{"compound": "Si-Si bond-breaking attack of HF2⁻(aq) on the SiH2(OH)-Si(SiH3)3 cluster model of silicon", "system": "microsolvated by 3 extra waters, 1 mol/L etchant, associative route", "method": "ωB97M-V/SMD//B3LYP-D4", "remark": "this method missed its lab check", "Δ‡G at 25 °C (greatest increase from the reactants or any preceding local minimum) [kJ mol⁻¹]": 44.1, "log10 k (Eyring, per bond, k in s⁻¹, 25 °C, 1 M etchant)": 5.1, "decimal logarithm of the second-order Eyring rate coefficient per bond in dm³ mol⁻¹ s⁻¹ at 25 °C and infinite dilution": 5.1}
{"compound": "ClF3 adsorbed on hydroxylated monoclinic ZrO2(-111), with 4.5 bridging OH per nm²", "system": "coverage 0.75 per nm², intact", "method": "r2SCAN+rVV10", "remark": "not checked against measurements; at best metastable, as a reacted form is lower in r2SCAN+rVV10", "adsorption energy E_ads (negative = exothermic) [eV]": -1.68}
{"compound": "HfZrO4", "space_group": "Pc", "system": "vacancy of O next to interstitial H, polar orthorhombic phase, Hf and Zr in alternate (001) planes, charge -2, spin 1/2, on the O site with 1 Hf and 2 Zr at a mean 2.11 Å, about C1 symmetry, nucleus: Hf with 1 H at 2.02 Å and 6 O at 2.03 to 2.19 Å, 3.7 Å from the atom with the most spin", "method": "HSE", "remark": "hardly checked against measurements for such a metal; the isotropic part lacks core polarization", "¹⁷⁷Hf isotropic hyperfine parameter a_iso [MHz]": 16.0, "¹⁷⁷Hf anisotropic hyperfine parameter b (A∥ = a + 2b) [MHz]": 1.47}
{"compound": "clean (-111)-oriented slab of monoclinic HfO2", "system": "etch step CH2F2(g) → CH2F (on 1 Hf and 1 O) + F (on 1 Hf) (CH2F2 breaking its C-F bond), 1.31 nm² supercell", "method": "RPBE//r2SCAN+rVV10", "remark": "not checked against measurements", "reaction barrier with respect to the adsorbed reactant [eV]": 1.14, "TS energy relative to separated reactants [eV]": 1.22, "reverse barrier [eV]": 2.44, "largest cumulative energy rise between any state and a later one on the reaction pathway [eV]": 1.22}